DFT results

## inverse Heusler CoMn₂Ge (space group F4̄3m), -1.5% (001) biaxial strain
r2SCAN meta-GGA results
theoretical energy band gap: 0.00 eV